Calculated properties

r2SCAN+rVV10 run on tetragonal FeOCl·4H₂O (P4/m) finished: density = 1.95 g/cc, E_hull (compound itself excluded from the hull) = 78 meV atom⁻¹, cohesive energy (E_coh) = 3.69 eV atom⁻¹
r2SCAN+rVV10 run on cubic Ti₃Ni₃Sb₄ (titanium nickel antimonide) (I4̄3d) finished: density = 7.76 g/cc, cohesive energy (E_coh) = 4.51 eV atom⁻¹
r2SCAN run on Ba2Ca2Fe4O9 (I4/mmm) finished: density = 5.33 g/cc, cohesive energy (E_coh) = 5.40 eV atom⁻¹
r2SCAN run on hexagonal intermetallic Hf₂Zr₃Cu₃ (P6₃/mcm) finished: density = 9.15 g/cc, E_hull (compound itself excluded from the hull) = 121 meV atom⁻¹, cohesive energy (E_coh) = 5.21 eV atom⁻¹, total DOS at the Fermi energy = 1.09 per eV per atom
r2SCAN+D4 run on monoclinic CH₃OSCl (P2₁/c) finished: density = 1.74 g/cc, E_hull (compound itself excluded from the hull) = 262 meV atom⁻¹
r2SCAN+rVV10 run on monoclinic PdSe₂Cl₆ (C2/c) finished: density = 3.35 g/cc, E_hull (compound itself excluded from the hull) = 9 meV atom⁻¹, cohesive energy (E_coh) = 2.50 eV atom⁻¹
r2SCAN+rVV10 run on β-GaSe finished: density = 5.02 g/cc, E_hull (compound itself excluded from the hull) = -90 meV atom⁻¹, cohesive energy (E_coh) = 3.54 eV atom⁻¹; vs lab value: density = 5.03 g/cm³ (hexagonal)
r2SCAN+rVV10 run on orthorhombic MoF₄ (molybdenum fluoride) (Fddd) finished: density = 5.05 g/cc, E_hull (compound itself excluded from the hull) = 28 meV atom⁻¹, cohesive energy (E_coh) = 4.54 eV atom⁻¹; vs lab value: MoF4 (phase not stated): cohesive energy = 4.4 eV per atom (heats of formation)
r2SCAN run on Cr2TeSeBr (Pnma) finished: density = 5.30 g/cc, E_hull (compound itself excluded from the hull) = 41 meV atom⁻¹, cohesive energy (E_coh) = 3.33 eV atom⁻¹
r2SCAN+rVV10 run on orthorhombic KPbNbTcO₆ (Ima2) finished: density = 6.12 g/cc, E_hull (compound itself excluded from the hull) = 111 meV atom⁻¹, cohesive energy (E_coh) = 5.55 eV atom⁻¹, total DOS at the Fermi energy = 0.22 per eV per atom
r2SCAN run on orthorhombic Li₄GeO₄ (Cmcm) finished: density = 3.19 g/cc, E_hull (compound itself excluded from the hull) = -32 meV atom⁻¹, cohesive energy (E_coh) = 4.54 eV atom⁻¹
r2SCAN+rVV10 run on orthorhombic PdPS (Pbcn) finished: density = 5.18 g/cc, E_hull (compound itself excluded from the hull) = -60 meV atom⁻¹, cohesive energy (E_coh) = 4.20 eV atom⁻¹; vs lab value: density = 5.23 g/cm³ (single crystal, from lattice constants, X-ray diffraction)
r2SCAN run on orthorhombic YPd₂Si (yttrium palladium silicide) (Pnma) finished: density = 7.82 g/cc, cohesive energy (E_coh) = 5.25 eV atom⁻¹, total DOS at the Fermi energy = 0.36 per eV per atom
r2SCAN run on trigonal CsK₂Ho(PO₄)₂ (P3̄m1) finished: density = 4.28 g/cc, E_hull (compound itself excluded from the hull) = -8 meV atom⁻¹
r2SCAN+U run on triclinic Fe₇O₉F₃ (P1) finished: density = 4.80 g/cc
r2SCAN+rVV10 run on TlAc2CuSe4 (Cmcm) finished: density = 7.06 g/cc, E_hull (compound itself excluded from the hull) = 73 meV atom⁻¹, cohesive energy (E_coh) = 4.68 eV atom⁻¹